When the dissociation of adsorbed Mo((CH3)3CN)(N(CH3)2) into Mo(N(CH3)2)* and (CH3)3CN* on Mo(321) is calculated with r²SCAN+rVV10//rev-vdW-DF2 (remark: the same calculation in rev-vdW-DF2 missed its lab check; a ligand is bound by another atom than usual), the activation energy from the adsorbed reactant is 0.77 eV.

We ran DFT-r2SCAN on an O atom (bonded to 2 In and 1 Ga at 1.85 to 2.08 Å) in amorphous InGaZnO4 of low density (5.24 g/cm³) (defect-free, quenched sample 6) (remark: such values missed their lab check; a learned potential made the glass) and found that its NQCC C_Q for ¹⁷O is 4.49 MHz and its EFG asymmetry parameter η is 0.54.

When the reaction Hf-N + H2O → Hf-OH + H-N of one molecule with one Hf-N bond in amorphous Hf2Si2O5N2 (mean over 3 typical bonds) is calculated with PBE0-D3(BJ) on r²SCAN+rVV10 geometries (remark: the same calculation in r2SCAN+rVV10 missed its lab check on reaction energies; a learned potential made the glass; the search is unsure in glasses with a metal; many such bonds gave no path; at some sites the attacked bond doesn't fully break), the overall reaction energy from the free gas molecule and guest-free glass to the product (negative if downhill) is 0.33 eV.

When an O_i-Sn_Hf pair in monoclinic HfO2 (#14) (charge 0, on the O site with 3 Hf at 2.04 to 2.14 Å, atom: O with 1 O at 1.49 Å and 3 Hf at 2.17 to 2.88 Å, part of the defect) is calculated with HSE06 ΔSCF on r²SCAN geometries (remark: such values missed their lab check), the ΔE_B(O 1s) relative to the perfect-crystal O site average is 2.01 eV.

We ran a collision-limit estimate on PBE0-D3(BJ) on the gas-phase reaction GeF3(OH) → GeF2(OH) + F (remark: not checked against measurements) and found that its maximum possible log10 k∞ at 200 °C, k∞ in s⁻¹ is -37.9, its maximum possible log10 k∞ at 300 °C, k∞ in s⁻¹ is -28.2 and its maximum possible log10 k∞ at 400 °C, k∞ in s⁻¹ is -21.4.

We ran HISS on interstitial B in zinc-blende SiGe (F-43m) (an ordered alloy, net spin 1 μB at charge 0 and 0 μB at charge -1, in a metastable form at charge 0) (remark: one charge is never the lowest (negative U); such values missed their lab check) and found that its emission FWHM at 0 K for electron capture in charge state 0 is 0.15 eV and its free-to-bound emission linewidth at 0 K (hole capture in charge state -1) is 0.11 eV.

When an O_i-H_i pair in bixbyite In2O3 (charge 0, spin 1/2, about C1 symmetry, nucleus: O with 4 In at 2.16 to 2.22 Å, 2.52 Å from the atom with the most spin) is calculated with PBEsol on HSE06 geometries (remark: this charge is never the stable one), the ¹⁷O Fermi contact term is -15.8 MHz, the anisotropic ¹⁷O hyperfine coupling constant b (A∥ = a + 2b) is -21.8 MHz, the ¹⁷O NQCC is -1.48 MHz and the spin density integrated over the atom's Voronoi cell is 0.134 electrons.

When wurtzite Al0.75Sc0.25N with 2.08% Ca and 2.08% Hf on the cation sublattice (no applied stress, one SQS realization with cell contents Al34Sc12HfCaN48) is calculated with DFT-PBEsol, the piezoelectrically stiffened longitudinal sound velocity along the c axis is 8.64 km/s.

We ran r²SCAN with HSE06 band edges on interstitial As in rhombohedral YOF (R-3m) (in the growth that favours it most, with chemical potentials relative to the elements of 0 eV for As) (remark: a lower state may be missing; not checked against measurements) and found that its defect formation energy at the valence band maximum (q = +2) is 0.17 eV, its defect formation energy at the valence band maximum (q = +1) is 3.32 eV, its defect formation energy at the valence band maximum (q = 0) is 7.28 eV, its defect formation energy at the valence band maximum (q = -1) is 10.76 eV and its defect formation energy at the valence band maximum (q = -2) is 15.48 eV.

When Si2H6 on Ru(0001) bearing a (2×2) quarter layer of O at hcp sites (coverage 0.99 per nm², reacted: split into 2 × SiH2 (on O and Ru) and 2 × H (on Ru), 2 Si-H and 1 Si-Si bonds opened) is calculated with r²SCAN+rVV10, the adsorption energy contribution from nonlocal vdW correlation is -0.57 eV.

We ran optB88-vdW//r²SCAN+rVV10 on the reaction O-H* + Mo(NtBu)2(NMe2)2 → O-Mo(NtBu)2(NMe2)* + HNMe2 (Mo(NtBu)2(NMe2)2 = bis(tert-butylimido)bis(dimethylamido)molybdenum) on amorphous Al2O3 with 7.2×10¹⁴ OH/cm² (2.22 nm² supercell) (remark: not checked against measurements; one patch of a glass that a learned potential made; the path is probably at a poor site; the slab has a lower form) and found that its ΔE_rxn (separated reactants → adsorbed products) is -1.48 eV, its overall energy change of reaction from isolated reactants to isolated products is -0.30 eV and its desorption energy of the gaseous by-product is 1.18 eV.

When the point defect Na_Sn in alpha-SnO is calculated with DFT-HSE06 (remark: this method missed its lab check), the maximum stable charge state, q_max is 0.00 e and the q_min (lowest stable charge state) is -1 e.

We ran transition-state theory on r²SCAN+rVV10 on the reaction [C2H3O2]* + WCl5 → Cl* + [C2H3O2]WCl4 at a full inhibitor layer of acetic acid (bound by AcOH + OH* → C2H3O2* + H2O; 3.4 per nm²), less one molecule per cell, on amorphous SiO2 with 4.1×10¹⁴ OH/cm² (10 Pa gas pressure, 1.45 nm² cell) (remark: not checked against measurements; an unconfirmed saddle; one patch of a glass that a learned potential made; the slab has a lower form; with estimated vibrations) and found that its log10 of the forward prefactor in s⁻¹ at 400 °C, with the adsorbed state as the initial state is 13.2 and its log10[k(400 °C)/s⁻¹] for the adsorbed precursor state reacting is -0.2.

We ran r²SCAN on r²SCAN+rVV10 geometries on a surface O atom (bonded to 2 H and Zn; donating an H bond to O, donating an H bond to S; 0.6 Å above the adsorbate-free surface's top heavy atom) beside reacted H2S (split into SH (on Zn) and H (on O)) on hydroxylated w-ZnO(0001) with a bridging OH coverage of 5.6 nm⁻² (surface coverage 0.92 nm⁻²) (remark: the slab has an unscreened polarization field; other products may be lower) and found that its ground-state Bader charge of O is -1.35 e and its QTAIM charge of O in the presence of the core hole, including the hole's charge is -0.88 e.

When layered hexagonal (held flat) GaN with La on 8.33% of the cation sites (clamped to the wurtzite phase's (0001) plane at +2% biaxial strain, one quasi-random Ga44La4N48 cell) is calculated with DFT-r2SCAN (remark: not checked against measurements), the lattice constant a is 3.321 Å and the lattice parameter c is 5.083 Å.

When the boron–cadmium neutral-atom pair in isolation (different orbitals for different spins, lowest state found) is calculated with scalar-relativistic r²SCAN, the N_α − N_β at R = 0.125 Å is 1, the N_α − N_β at R = 0.15 Å is 1, the N_α − N_β at R = 0.2 Å is 3, the N_α − N_β at R = 0.25 Å is 3, the N_α − N_β at R = 0.3 Å is 3 and the N_α − N_β at R = 0.35 Å is 3.

We ran rev-vdW-DF2 on an adlayer of NH2 on Ir(111) (1.03 nm² cell) (remark: lies above a mixture of thinner and denser layers in rev-vdW-DF2) and found that its work function Φ at 12.6 nm⁻² is 3.73 eV, its layer-averaged Bader charge of the adsorbates at a surface density of 12.6 nm⁻² is -0.29 e, its work function Φ at 13.6 nm⁻² is 3.68 eV and its layer-averaged Bader charge of the adsorbates at a surface density of 13.6 nm⁻² is -0.28 e.

We ran PBE0-D3(BJ) on r²SCAN+rVV10 geometries on the reaction Si-N + H2 → Si-H + H-N of one molecule with one Si-N bond in amorphous Si3N4 network (attack at the Si of one SiN4 unit, 1.74 Å bond taken as typical, leaving N shared by 3 Si at 93° and 145° to this bond) (remark: not checked against measurements; a learned potential made the glass) and found that its relative energy ΔE of the reactant complex (free gas + empty glass = 0) is 1.07 eV.

When the aqueous cleavage of the Si-N bond of Si(NH2)F2-N(SiH3)2 (a cluster model of silicon nitride) by H3PO4 (3 further explicit waters, etchant at 1 mol/L, associative path) is calculated with ωB97M-V/C-PCM//B3LYP-D4 (remark: this method missed its lab check; ωB97M-V's Si-N barriers are far below those from measured etch rates), the largest free energy barrier at 25 °C measured from the reactants or any preceding minimum is 40.4 kJ mol⁻¹ and the base-10 logarithm of the per-bond Eyring rate in s⁻¹ at 25 °C and an etchant concentration of 1 mol L⁻¹ is 5.7.

When the gas-phase reaction ScCl2(SH) → ScCl2 + SH is calculated with ωB97M(2)//PBE0-D3(BJ) (remark: not checked against measurements), the bond dissociation enthalpy (BDE) at 298 K is 379.6 kJ mol⁻¹.

We ran harmonic transition-state theory on r²SCAN+rVV10//rev-vdW-DF2 on the reaction Ti(HBr)(NH2)Br* → Ti(NH2)Br* + HBr* on N/Ti-terminated TiN(100) (remark: the same calculation in rev-vdW-DF2 missed its lab check on barriers; freeing the products takes more than this barrier; a reactant or product has no intact minimum) and found that its log10(k_f/s⁻¹) at 200 °C is 11.6, its log10(k_f/s⁻¹) at 300 °C is 11.8 and its log10(k_f/s⁻¹) at 400 °C is 12.0.

When Co at the Σ5 (310)[001] symmetric tilt grain boundary in fcc Cu (replacing Cu, 1.24 solute atoms per nm²) is calculated with DFT (LDA), the moment on the Co solute atom is 1.49 μ_B.

We ran HSE06 on r²SCAN geometries on an O atom (neighbours Zn at 1.95 Å (which has 4 O), Zn at 1.99 Å (5 O), Zn at 2.05 Å (4 O), In at 2.31 Å (5 O); H at 2.22 Å; 2.22 Å from the defect) at interstitial H (charge 0; as H on metal; nearest metals Zn at 1.8 Å, Zn at 2.0 Å, In at 2.3 Å, In at 3.0 Å and Zn at 3.1 Å) in amorphous In-Zn mixed oxide with a molar In-to-Zn ratio of 1:3 (remark: a learned potential made the glass; the structure isn't a minimum in HSE06; this form is never the stable one in HSE06) and found that its s-projected atomic spin population (PAW sphere) is 0.007 electrons and its p-electron spin moment of the atom within its PAW sphere is 0.143 electrons.

We ran one-shot HSE06 on r²SCAN+rVV10 orbitals and geometries on an unsupported (101) nanosheet comprising 8 cationic layers of t-ZrO2 (P42/nmc) (4 oxygen per 45 Å² of each face exchanged for 2 fluorine apiece, indices for lattice parameters 3.6, 3.6 and 5.2 Å) (remark: not checked against measurements) and found that its parent-crystal ΔE vs. bulk monoclinic (P21/c) is 96.6 meV per cation.

We ran DFT-r2SCAN on Mg-doped m-HfO2 (P21/c), 3.12 cat% Mg, with 1.56% compensating O vacancies (film constrained in plane to the (001) net of the polar phase, biaxially strained by -2%, own lowest-energy orientation, alloy modeled by one Hf31MgO63 SQS) (remark: not checked against measurements) and found that its calculated band gap E_g (counting any defect levels) is 4.5 eV.

We ran ωB97M-V//ωB97X-D3(BJ) on the gas-phase dissociative ionization e⁻ + SnEtCl → SnEt + Cl⁺ + 2 e⁻ (remark: not checked against measurements) and found that its thermochemical threshold E_th(0 K) is 16.98 eV.

We ran PBEsol on HSE06 geometries on a Si dangling bond (backed by two N and one O) with added F (charge 0; 2.4 Å into the amorphous Si4O5N2 from the interface; nearest its centre are F at 0.8 Å, Si at 0.8 Å and O at 1.9 Å) in a stack of Si4O5N2 film on the Si(001) substrate (remark: atoms' shifts narrowly missed their lab check; one small model of the interface) and found that its defect-induced initial-state ΔE_B(Si 2p) for one atom at a distance of 0.8 Å from the defect center is 0.63 eV, its defect-induced initial-state ΔE_B(O 1s) for one atom at a distance of 1.9 Å from the defect center is 0.07 eV, its change in N 1s binding energy on introducing the defect (initial-state model, 2-atom average at 2.1 Å from the defect centre) is 0.10 eV, its defect-induced initial-state ΔE_B(O 1s) for one atom at a distance of 2.7 Å from the defect center is -0.06 eV, its defect-induced initial-state ΔE_B(Si 2p) for one atom at a distance of 2.9 Å from the defect center is 0.02 eV and its defect-induced initial-state ΔE_B(Si 2p) for one atom at a distance of 3.0 Å from the defect center is 0.03 eV.

When an isolated pair of neutral Zn and La atoms (lowest electronic state found, classical scattering by the repulsive part of the potential, by centre-of-mass energy) is calculated with scalar-relativistic LDA (remark: not checked against measurements), the diffusion cross section at 100 eV is 4.55 Å², the diffusion cross section at 300 eV is 2.85 Å², the diffusion cross section at 1000 eV is 1.62 Å² and the diffusion cross section at 3000 eV is 0.860 Å².

When a Si dangling bond (backed by three C) with B in place of the Si near the interface of SiO2 on the polar faces of 4H-SiC (0.8 Å into the 4H-SiC from interface 1, the Si face, (0001), of 4H-SiC against SiO2) is calculated with DFT-HSE06 (remark: one site in one model), the net spin magnetic moment in charge state 0 is 0.00 μ_B, the shortest bond distance from the B atom, to a neighbouring C, charge state 0 is 1.637 Å and the IAO atomic charge of B for the defect in charge state 0 is 0.24 e.

We ran optB88-vdW//r²SCAN+rVV10 on the reaction [C6H5N]H* + Hf(NMe2)4 → [C6H5N]Hf(NMe2)3* + HNMe2 (Hf(NMe2)4 = tetrakis(dimethylamido)hafnium) at a full inhibitor layer of aniline (bound by aniline + OH* → C6H6N* + H2O; 3.9 per nm²) on amorphous Ta2O5 with 4.7 OH per nm² (1.27 nm² cell) (remark: not checked against measurements; one patch of a glass that a learned potential made; the slab has a lower form) and found that its overall energy change of reaction from isolated reactants to isolated products is 0.22 eV.

We ran DFT-r2SCAN on the point defect C_B in BN (#216) and found that its minimum C–N interatomic distance in charge state 0 is 1.46 Å, its off-centre displacement of the C atom at charge 0 is 0.31 Å, its minimum C–N interatomic distance in charge state -1 is 1.48 Å and its off-centre displacement of the C atom at charge -1 is 0.66 Å.

When the etch step (*Si)SiH3 + HF(g) → *SiH + SiH3F(g) (HF breaking the last Si-Si back bond) on Si(111) with a full layer of H, one on each top Si atom (1.15 nm² surface cell) is calculated with r²SCAN+rVV10, the r(Si-F) at the TS, bond formed is 1.95 Å, the r(Si-H) at the TS, bond formed is 1.79 Å, the interatomic F-H distance in the activated complex (bond cleaved by the reaction) is 1.22 Å, the Si···Si separation in the transition state, a bond that is broken is 2.59 Å and the ν_imag of the transition state (lower bound) is 1023 cm-1.